- CH3C(CH2)CH3 adsorbed on Hf/N-terminated HfN(100): r²SCAN+rVV10//rev-vdW-DF2 (remark: the same calculation in rev-vdW-DF2 missed its lab check) adsorption energy (negative values indicate binding) -1.37 eV, ΔE_form (ref. CH₄(g) and H₂(g)) 2.33 eV
- ZrCp(NMe2)3 adsorbed on bare Si0.5Ge0.5(100), with buckled dimers (p(2×2)), coverage 0.82 × 10¹⁴ cm⁻², molecular state: HSE06-D3//r²SCAN+rVV10 (remark: the same calculation in r2SCAN+rVV10 missed its lab check; partly dissociated, with a bond stretched by over 18%; one random arrangement of the alloy) E_ads (negative for stable adsorption) -3.41 eV
- Co(Me-amd)2 adsorbed on Co/Si-terminated CoSi(100) precovered with 14.1 Si per nm², 1.56 nm² cell, Me-amd: N,N'-dimethylacetamidinate: optB88-vdW//rev-vdW-DF2 (remark: the same calculation in rev-vdW-DF2 missed its lab check on clean surfaces; the surface itself rearranges) adsorption energy (negative values indicate binding) -4.19 eV
- Si₂Cl₆(ads) on CoSi₂(111) (Si-term., 3.6 CO/nm² preadsorbed), supercell area of 1.12 nm²: optB88-vdW//rev-vdW-DF2 (remark: the same calculation in rev-vdW-DF2 missed its lab check on clean surfaces) adsorption energy (negative values indicate binding) -0.83 eV, adsorption energy relative to that on the clean surface (positive = destabilized) -0.18 eV
- Cl* on Ni-terminated delta-Ni₂Si(100), axes b < a < c, pre-covered by 2.9 PF₃*/nm², supercell area of 1.05 nm²: RPBE//rev-vdW-DF2 (remark: the same calculation in rev-vdW-DF2 missed its lab check on clean surfaces) adsorption energy (negative values indicate binding) -2.91 eV, adsorption energy relative to that on the clean surface (positive = destabilized) 0.17 eV
- adsorbed IrF₆ on IrAl(110) (mixed Al/Ir termination, C₂H₅ precoverage 3.9 nm⁻²), supercell area of 1.02 nm²: r²SCAN+rVV10//rev-vdW-DF2 (remark: the same calculation in rev-vdW-DF2 missed its lab check on clean surfaces) adsorption energy (negative values indicate binding) -5.35 eV
- NiCl₂ adsorbed on I-precovered (6.1 nm⁻²) Si-terminated NiSi₂(111), supercell area of 1.15 nm²: RPBE//rev-vdW-DF2 (remark: the same calculation in rev-vdW-DF2 missed its lab check on clean surfaces; a bond is so stretched that an adsorbate may be little more than its pieces) adsorption energy (negative values indicate binding) -1.42 eV
- MoO₂Cl₂ adsorbed on hydroxylated m-ZrO₂(001), 7.5 bridging OH nm⁻², coverage 0.93 × 10¹⁴ cm⁻², molecular state: ωB97M-V//r²SCAN+rVV10 (remark: not checked against measurements; partly dissociated, with a bond stretched by over 18%; distant slab atoms move, so it may depend on the cell's size) E_ads (negative for stable adsorption) -2.16 eV
- BH3 adsorbed on Mo(321) precovered with 6.3 I per nm², 1.11 nm² cell: RPBE//rev-vdW-DF2 (remark: the same calculation in rev-vdW-DF2 missed its lab check on clean surfaces) adsorption energy (negative values indicate binding) -1.60 eV, adsorption energy relative to that on the clean surface (positive = destabilized) 0.69 eV
- Si(OEt)4 adsorbed on hydroxylated monoclinic HfO2(001), with 7.6 bridging OH per nm², coverage 0.95 × 10¹⁴ cm⁻², molecular state: rev-vdW-DF2//r²SCAN+rVV10 (remark: not checked against measurements) E_ads (negative for stable adsorption) -1.46 eV
- Al(N(CH3)2)2(iPr-amd) adsorbed on Al/Cu-terminated η2-CuAl(001) (axes b < c < a), iPr-amd: N,N'-diisopropylacetamidinate: optB88-vdW//rev-vdW-DF2 (remark: the same calculation in rev-vdW-DF2 missed its lab check) adsorption energy (negative values indicate binding) -2.76 eV, formation energy ΔEf with respect to solid aluminum and gaseous CH₄, NH₃ and H₂ 5.57 eV
- IrCp(CO)2 adsorbed on Ir(111) precovered with 3.7 NH per nm², supercell area of 1.61 nm²: optB88-vdW//rev-vdW-DF2 (remark: the same calculation in rev-vdW-DF2 missed its lab check on clean surfaces; an adsorbate's ring lies on the surface, and has nearly left its metal; the layer has a lower arrangement that the search missed; the search may have missed a lower arrangement of the layer) adsorption energy (negative values indicate binding) -2.84 eV, adsorption energy relative to that on the clean surface (positive = destabilized) 0.61 eV
- CH₃ adsorbed on the (0001) surface of ruthenium precovered with 1.3 hfac per nm², 1.59 nm² cell, hfac: hexafluoroacetylacetonate: RPBE//rev-vdW-DF2 (remark: the same calculation in rev-vdW-DF2 missed its lab check on clean surfaces) adsorption energy (negative values indicate binding) -1.82 eV
- Rh(EtCp)(chd) adsorbed on Rh(211) precovered with 11.2 H per nm², 1.78 nm² cell, chd: 1,3-cyclohexadiene: r²SCAN+rVV10//rev-vdW-DF2 (remark: the same calculation in rev-vdW-DF2 missed its lab check on clean surfaces; the slab's lower magnetic state isn't used) adsorption energy (negative values indicate binding) -3.58 eV
- Ni(100) with adsorbed CH₄ and no other surface species or termination layer, coverage 1.04 × 10¹⁴ cm⁻², molecular state: r²SCAN+rVV10 (remark: this method missed its lab check) E_ads (negative for stable adsorption) -0.19 eV
- AlH3(N(CH3)3) adsorbed on Al-terminated θ-CuAl2(001) precovered with 6.2 I per nm², 1.46 nm² cell: RPBE//rev-vdW-DF2 (remark: the same calculation in rev-vdW-DF2 missed its lab check on clean surfaces; the layer rearranges into a higher form than its reference, and a lower one may exist) adsorption energy (negative values indicate binding) 0.43 eV, adsorption energy relative to that on the clean surface (positive = destabilized) 1.47 eV
- O2 adsorbed on bare α-Al2O3(1-102), coverage 0.82 per nm², intact: HSE06-D3//r²SCAN+rVV10 (remark: not checked against measurements) E_ads (negative for stable adsorption) -0.21 eV
- NH₂ on GaN(10-10) capped by one F per surface Ga and one H per surface N, coverage 1.01 × 10¹⁴ cm⁻², molecular state: HSE06-D3//r²SCAN+rVV10 (remark: not checked against measurements) E_ads (negative for stable adsorption) -0.59 eV
- NH₂ adsorbed on AlN(0001) with OH on 3/4 of the top Al atoms and H₂O on the remaining 1/4, coverage 1.00 × 10¹⁴ cm⁻², molecular state: ωB97M-V//r²SCAN+rVV10 (remark: not checked against measurements; the slab has an unscreened polarization field; the surface is metastable, as it has a lower form) E_ads (negative for stable adsorption) -0.33 eV
- Ti(CH3CH(CH3)O)4 adsorbed on Si-terminated C54-TiSi2(111) precovered with 3.3 N(CH3)2 per nm², supercell area of 1.82 nm²: optB88-vdW//rev-vdW-DF2 (remark: the same calculation in rev-vdW-DF2 missed its lab check on clean surfaces) adsorption energy (negative values indicate binding) -1.19 eV
- PH₃ at the mono-H-terminated Ge(111) surface, one H per topmost Ge, coverage 0.80 × 10¹⁴ cm⁻², molecular state: ωB97M-V//r²SCAN+rVV10 (remark: not checked against measurements) E_ads (negative for stable adsorption) -0.17 eV
- SiF₂I₂ on Si/Ti-terminated Ti₅Si₃(0001): RPBE//rev-vdW-DF2 (remark: the same calculation in rev-vdW-DF2 missed its lab check; the program warned about an electronic state; an adsorbate has partly split) adsorption energy (negative values indicate binding) -1.25 eV, ΔEf [HF(g)/SiH₄(g)/HI(g)/H₂(g) reference] -4.62 eV
- Ni(CO)₄ adsorbed on the mixed nickel/silicon-terminated (111) face of NiSi already covered with 4.3 iodine atoms per square nanometer, supercell area of 1.16 nm²: RPBE//rev-vdW-DF2 (remark: the same calculation in rev-vdW-DF2 missed its lab check on clean surfaces) adsorption energy (negative values indicate binding) 0.23 eV
- NF₃ at the mono-H-terminated Si(110) surface, one H per topmost Si, coverage 0.80 × 10¹⁴ cm⁻², molecular state: r²SCAN+rVV10 (remark: not checked against measurements; at best metastable, as a reacted form is lower in r2SCAN+rVV10) E_ads (negative for stable adsorption) -0.15 eV
- TiCpCl3 adsorbed on Al-terminated Al3Ti(110) precovered with 5.0 C2H5 per nm², supercell area of 1.4 nm²: rev-vdW-DF2 (remark: this method missed its lab check on clean surfaces) adsorption energy (negative values indicate binding) -0.47 eV
- PF₃ on Al/Ru-terminated RuAl(110): rev-vdW-DF2 (remark: this method missed its lab check) adsorption energy (negative values indicate binding) -2.05 eV, energy of formation from HF(g), PH₃(g) and H₂(g) -3.45 eV
- SiMe3Cl adsorbed on α-quartz SiO2(0001) with 9.7 F per nm², coverage 0.70 per nm², intact: rev-vdW-DF2//r²SCAN+rVV10 (remark: not checked against measurements) E_ads (negative for stable adsorption) -0.26 eV
- SiF₄ adsorbed on Si-terminated IrSi(011) (axes b < a < c) carrying 5.1 preadsorbed Cl per nm², supercell area of 1.57 nm²: r²SCAN+rVV10//rev-vdW-DF2 (remark: the same calculation in rev-vdW-DF2 missed its lab check on clean surfaces) adsorption energy (negative values indicate binding) -0.30 eV, adsorption energy relative to that on the clean surface (positive = destabilized) 0.03 eV
- SiH₂Cl₂ adsorbed on Br-precovered (7.9 nm⁻²) Si-terminated TaSi₂(10-12), supercell area of 1.53 nm²: r²SCAN+rVV10//rev-vdW-DF2 (remark: the same calculation in rev-vdW-DF2 missed its lab check on clean surfaces; the surface itself rearranges; an adsorbed state may be short-lived; it may split as it lands; the layer has a lower arrangement that the search missed; may include a further rebuilding of the surface) adsorption energy (negative values indicate binding) -0.33 eV
- Cl atom on Si-terminated PtSi(011) with axes b < a < c and a PF₃ precoverage of 4.4 nm⁻², supercell area of 1.58 nm²: rev-vdW-DF2 (remark: this method missed its lab check on clean surfaces; the layer has a lower arrangement that the search missed; the search may have missed a lower arrangement of the layer) adsorption energy (negative values indicate binding) -3.79 eV
- adsorbed N₂ on a bare β-Si₃N₄ (0001) surface, coverage 0.67 × 10¹⁴ cm⁻², molecular state: ωB97M-V//r²SCAN+rVV10 (remark: not checked against measurements; the surface is metastable, as it has a lower form) E_ads (negative for stable adsorption) -0.54 eV
- W(CH₃)₆ on the Si-terminated tetragonal WSi₂(112) surface at an initial H coverage of 7.2 atoms/nm², supercell area of 1.24 nm²: rev-vdW-DF2 (remark: this method missed its lab check on clean surfaces) adsorption energy (negative values indicate binding) -0.68 eV, adsorption energy relative to that on the clean surface (positive = destabilized) -0.09 eV